First-principles data

Calculations on a neutral missing Al atom (next to 8 Al, 2 Nb and 2 Ta) in ordered Ta₀.₅Nb₀.₅Al₃ in C2/m, No. 12 (cell size N_atoms = 24) with LDA yield a DOS near EF (about ±0.4 eV) of 0.364 states/eV per atom.

Calculations on beta-AuSe in C2/m with PBE+D3(BJ) yield a DOS near EF (about ±0.4 eV) of 0.179 states/eV per atom.

With r2SCAN, we obtain for Cu-site Ag (site 1 of 4) in LiCu₃In₂ in P3̄m1, No. 164 (16.7% Ag doping) a DOS near EF (about ±0.4 eV) of 0.366 states/eV per atom.

With PBEsol, we obtain for Zn-site Cd in MoSi2-type Ti₂Zn (on 1 of 9 sublattice sites) a DOS near EF (about ±0.4 eV) of 0.905 states/eV per atom.

With PBE+D3(BJ), we obtain for Te-site Bi in Sn₂S₂SeTe in P3m1, No. 156 (-0.75% biaxial strain in the (0001) plane (indexed on the ordered cell), 1 in 4) a DOS near EF (about ±0.4 eV) of 0.278 states/eV per atom.

With LDA, we obtain for S-site Sb in ordered CuS₀.₅Te₀.₅ in P4mm, No. 99 (12.5% Sb doping) a DOS near EF (about ±0.4 eV) of 0.495 states/eV per atom.

Calculations on MnRuAs in P6̄2m, No. 189 with LDA yield a DOS near EF (about ±0.4 eV) of 0.648 states/eV per atom, a spin polarisation of the electronic states near the Fermi level of -24.84 % and a maximum local spin moment of 3.637 μ_B.

Calculations on neutral Ag on the Cu site in AgCuIn₄ in I422, No. 97 (cell size N_atoms = 24) with PBEsol yield a DOS near EF (about ±0.4 eV) of 0.363 states/eV per atom.